Simulation summary

With HSE06 on r²SCAN geometries, we obtain for an O atom (bonded to 3 In and 1 Zn; 3.75 Å from the defect) at interstitial H (charge +1; as a hydroxyl; nearest metals In at 2.5 Å, In at 2.7 Å, In at 2.7 Å, Ga at 2.7 Å and Ga at 2.8 Å) in amorphous InGaZnO4 (remark: such values missed their lab check; a learned potential made the glass) a ¹⁷O quadrupolar coupling constant C_Q of -2.15 MHz. Calculations on an In atom (bonded to 5 O; to 6 O without the defect; 2.89 Å from the defect) at interstitial H (charge -1; as H on metal; nearest metals In at 1.8 Å, In at 2.5 Å, In at 2.9 Å, Zn at 3.3 Å and Zn at 3.5 Å) in amorphous In-Ga-Zn oxide (In:Ga:Zn = 4:1:1) with r2SCAN (remark: not checked against measurements; a learned potential made the glass; usually not the lowest form at this charge; includes a lasting rearrangement of the glass; without the cell's charged background, about 0.2 eV higher per unit of positive charge; with the core hole its sign may differ) yield an initial-state In 1s binding energy relative to the average for indium in the defect-free film of -0.11 eV and an initial-state chemical shift of the In 1s XPS binding energy from the same atom's defect-free value of 0.05 eV. Calculations on the bound He–vacancy pair, with the vacancy on the N site, in TaN (tantalum nitride) (P-6m2) with r2SCAN (remark: not checked against measurements) yield a log₁₀(N_vac/N_host) for a trapped He fraction of 0.5 at T = 100 °C of -22.5, a log₁₀(N_vac/N_host) for a trapped He fraction of 0.5 at T = 400 °C of -13.1 and a log₁₀(N_vac/N_host) for a trapped He fraction of 0.5 at T = 800 °C of -8.8. Calculations on gaseous GaH⁻ (doublet, anion of: gallium monohydride) with ωB97X-D3(BJ) (remark: more diffuse functions might bind the anion more) yield a zero point energy (ZPE) of 0.088 eV and a harm. freq. of 1418 cm⁻¹. With harmonic transition-state theory on r²SCAN+rVV10//rev-vdW-DF2, we obtain for the reaction CH3NC(CH2)NCH3* → CH3NC(CH2)NCH2* + H* on Si-terminated MnP-type RhSi(011) (axes b < a < c) (remark: the same calculation in rev-vdW-DF2 missed its lab check on barriers) a base-10 logarithm of the forward reaction rate constant in s⁻¹ at 200 °C of 3.0, a base-10 logarithm of the forward reaction rate constant in s⁻¹ at 300 °C of 4.7, a base-10 logarithm of the forward reaction rate constant in s⁻¹ at 400 °C of 5.8 and a log10 of the reverse reaction rate per site in s⁻¹ at unit coverages and 300 °C of 8.7. With r²SCAN+rVV10//rev-vdW-DF2, we obtain for *CH₃C(O)CHCHCHC → *CH₃C(O)CHCCHC + *H over Ru(0001) (remark: not checked against measurements) a reaction energy for separately adsorbed reactants and products of -0.30 eV. Calculations on Mo(CO)6 adsorbed on amorphous SiO₂ film surface with an areal OH density of 4.1/nm² (1.45 nm² surface unit cell) with transition-state theory on rev-vdW-DF2//r²SCAN+rVV10 (remark: not checked against measurements; one patch of a glass that a learned potential made; the slab has a lower form) yield an Arrhenius activation energy of molecular desorption at 250 °C of 0.53 eV, a log10 of the rate coefficient for molecular desorption in s⁻¹ at 150 °C of 11.3 and a log10 of the rate coefficient for molecular desorption in s⁻¹ at 250 °C of 12.5. Calculations on C2H4 adsorbed on Co/Si-terminated CoSi2(110) with RPBE//rev-vdW-DF2 (remark: the same calculation in rev-vdW-DF2 missed its lab check) yield an adsorption energy ΔE_ads (exothermic negative) of -0.85 eV and an E_form using CH₄ gas and H₂ gas as references of 1.58 eV. Calculations on CH₃CN(ads) on the mixed Ni–Si termination of NiSi(010) (unit cell edges b < a < c) with detailed balance with unit sticking on rev-vdW-DF2 (remark: this method missed its lab check on binding energies) yield a log10(k_des/s⁻¹) at 200 °C of -0.9, a log10(k_des/s⁻¹) at 300 °C of 2.1 and a log10(k_des/s⁻¹) at 400 °C of 4.3. Calculations on an O atom (bonded to 2 Ga and 1 Zn at 1.85 to 1.93 Å) in a-InGaZnO (In:Ga:Zn = 1:1:2) (defect-free, melt-quenched sample 6) with r²SCAN with semicore states (remark: such values missed their lab check; a learned potential made the glass) yield a ¹⁷O quadrupolar coupling constant C_Q of 5.73 MHz. Calculations on a freestanding 1.47-nm-diameter nanowire oriented along the [100] direction of IrAl (Pm-3m) (38 atoms/cell, cell formula Al₁₉Ir₁₉, 300 K, I ∥ wire axis) with PBEsol + non-self-consistent spin-orbit coupling on rescaled r²SCAN geometries (remark: not checked against measurements) yield a Sharvin conductance of 15.7 G₀, a ballistic conductance per unit cross-sectional area of 0.716 ×10¹⁵ S/m², a ratio of ballistic conductance per cross-sectional area to that of the bulk of 2.20 and a σ/σ_bulk (same constant τ) of 1.74. Calculations on HfCp2Me2 adsorbed on W(110), with half a layer of O in threefold hollows (2×1) (adsorbed without dissociation, 0.88/nm²) with vdW-DF2 (remark: not checked against measurements; at best metastable, as a reacted form is lower in r2SCAN+rVV10) yield an adsorbate binding energy Eb (more negative = stronger binding) of -0.57 eV.